{"compound": "ilmenite lithium niobate", "system": "Ir replacing Li (Ir_Li), site fraction 1/8", "method": "r²SCAN", "substitution energy [eV]": 7.3}
{"compound": "(1 0 0)-oriented Hf1 Ru1 Si1 surface", "space_group": "Pnma", "system": "15.9 Å slab", "method": "r²SCAN", "average nearest-neighbor distance [Å]": 2.525, "distance between the top and bottom atomic planes of the slab [Å]": 15.66, "minimum interatomic distance [Å]": 2.377}
{"compound": "Cs2 S2 Se1", "space_group": "Cmc21", "system": "neutral Cs self-interstitial (Cs_i), supercell size: 40 atoms, reference: pure elements", "method": "DFT-LDA", "remark": "doubtful: it includes the strain energy of another functional's geometry", "defect formation energy [eV]": -0.5}
{"compound": "V4MoRh5", "space_group": "P4/mmm", "system": "Nb substituting for V (site 2 of 2), 25% Nb", "method": "r²SCAN", "N(E) within ~0.4 eV of EF [states/eV per atom]": 0.925}
{"compound": "In8Sn3", "space_group": "C2/m", "system": "(110) surface, 4.3 Å film", "method": "r²SCAN", "calculated VBM–CBM gap [eV]": 0.0}
{"compound": "(0 1 0)-oriented Al1 Ga3 N6 Sc2 surface", "space_group": "Cmmm", "system": "12.8 Å slab", "method": "HSE", "surface energy [J/m²]": 0.8}
{"compound": "HfNbAg", "space_group": "P4/nmm", "method": "HSEsol+SOC", "N(E) within ~0.2 eV of EF [states/eV per atom]": 0.644}
{"compound": "(0 0 1)-oriented NaCl-type gadolinium phosphide surface", "system": "11.3 Å slab", "method": "HSE", "remark": "doubtful: it includes the strain energy of another functional's geometry", "surface energy [J/m²]": 0.7}
{"compound": "(0 1 0)-oriented C4 Hf2 Nb1 V1 surface", "space_group": "C2/m", "system": "6.3 Å slab", "method": "r²SCAN", "N(E) within ~0.2 eV of EF [states/eV per atom]": 0.330}
{"compound": "Cs2 H6 Mn1 Na1", "space_group": "P-3m1", "system": "neutral Cs-site vacancy (V_Cs), supercell size: 30 atoms, reference: pure elements", "method": "MS2", "remark": "doubtful: it includes the strain energy of another functional's geometry", "defect formation energy [eV]": 1.7}
{"compound": "KCd2Zn2As3", "space_group": "R-3m", "system": "Se substituting for As (4-fold site), 1 in 12", "method": "HSE", "calculated largest energy gap near the Fermi level [eV]": 0.472, "calculated electronic gap between occupied and empty levels [eV]": 0.000}
{"compound": "Pb1 Sn3 Ti12", "space_group": "Imm2", "method": "r²SCAN", "formation energy from the elements [eV atom⁻¹]": -0.3}